First-principles data

Crystal	Symmetry	System	Functional	Remark	Phonon-limited resistivity at 300 K [μΩ cm]	experimental value
Nb6TaAl	Cmmm	-	DFT-r2SCAN	-	71.7	-
TiHfC2	R-3m	on the lattice of TiVC2	DFT-PBEsol	-	6.8	-
PdNiGaAl	P4mm	-	DFT-r2SCAN	-	10.7	-
W2RuCuAl8	P312	-	DFT-PBEsol	doubtful	195.6	-
Y2ZrZn	P4mm	in the Sc2ZrZn lattice	DFT-PBEsol	-	68.0	-
Y2SnN2	I4/mmm	-	DFT-PBEsol	-	17.0	-
Nb3Mo5	C2	-	DFT-PBEsol	-	5.1	-
Ta2Zr2CN	P3m1	-	DFT-PBEsol	-	70.8	-
Ca2Ni3P4	P-4m2	-	DFT-PBEsol	-	23.3	-
IrIn2	P4/mmm	-	DFT-PBEsol	-	10.1	-
α-Sc	-	-	DFT-r2SCAN	-	57.0	resistivity 56.2 μΩ cm (electrical conductivity)
SrPd2Au	R-3m	-	DFT-r2SCAN	-	10.1	-